DFT results

| Crystal | Symmetry | Functional | Cell volume per atom [A^3/atom] |
|---|---|---|---|
| Ru2ZrSi | Fm-3m | r²SCAN | 14.7 |